monoclinic ordered Hf0.5Zr0.5NbS4 (C2/m) by rVV10 -> density of states N(E) averaged over approximately E_F ± 0.4 eV 0.386 states/eV per atom
monoclinic MgPt5Pd2 (C2/m), Ni at the Pd position, 1-in-8 replacement by HSE06 -> density of states N(E) averaged over approximately E_F ± 0.4 eV 0.697 states/eV per atom
TiV13Co2 (Cm), far pair by optB88-vdW -> density of states N(E) averaged over approximately E_F ± 0.4 eV 1.340 states/eV per atom
rhombohedral Sc17GaB36 (R-3m) by r2SCAN -> density of states N(E) averaged over approximately E_F ± 0.4 eV 0.260 states/eV per atom
hexagonal Ti6PtGe2 (P-62m), neutral antisite Pt on the Ti sublattice (6-fold site), 27-site supercell by PBEsol -> density of states N(E) averaged over approximately E_F ± 0.4 eV 0.928 states/eV per atom
tetragonal Ti3WCu2 (P4/mmm), Pd at the Cu position, doped with 6.25% palladium by r2SCAN+SOC -> density of states N(E) averaged over approximately E_F ± 0.4 eV 1.073 states/eV per atom
La2CuZn4Al3 (P-4m2), neutral Zn vacancy (site 2 of 3), 30-atom cell by HSE06 -> density of states N(E) averaged over approximately E_F ± 0.4 eV 0.433 states/eV per atom
Ti4ZnInN2 (P-6m2), neutral Ti-on-In antisite, 32-atom cell by r2SCAN -> density of states N(E) averaged over approximately E_F ± 0.4 eV 0.565 states/eV per atom
monoclinic NbWMoSe6 (Cm), N at the Se position (site 3 of 6), 1-in-18 replacement by r2SCAN+SOC -> density of states N(E) averaged over approximately E_F ± 0.4 eV 0.380 states/eV per atom
tetragonal HfTiGe (P4/nmm), neutral antisite Ti on the Hf sublattice, 24-site supercell by r2SCAN -> density of states N(E) averaged over approximately E_F ± 0.4 eV 0.744 states/eV per atom
orthorhombic Sr2Pt3NiAl4 (C222), Hf at the Sr position, 1-in-6 replacement by PBEsol -> density of states N(E) averaged over approximately E_F ± 0.4 eV 0.581 states/eV per atom
hexagonal Zn7Al (P-6m2), Hg at the Zn position (site 3 of 3), 1-in-21 replacement by mTASK -> density of states N(E) averaged over approximately E_F ± 0.4 eV 0.181 states/eV per atom
tetragonal TaPd6Te (P4/mmm), Cu at the Pd position (next to 8 Pd and 4 Ta), 1-in-24 replacement by r2SCAN+rVV10 -> density of states N(E) averaged over approximately E_F ± 0.4 eV 0.452 states/eV per atom
Mo2C (I4/mcm) by r2SCAN+rVV10 -> density of states N(E) averaged over approximately E_F ± 0.4 eV 0.575 states/eV per atom
orthorhombic ordered Ta0.5Nb0.5W (Pmmm), neutral missing Nb atom, 32-site supercell by r2SCAN -> density of states N(E) averaged over approximately E_F ± 0.4 eV 0.706 states/eV per atom
hexagonal NbPdGe (P-62m), neutral antisite Nb on the Pd sublattice, 27-site supercell by HSE06 -> density of states N(E) averaged over approximately E_F ± 0.4 eV 0.464 states/eV per atom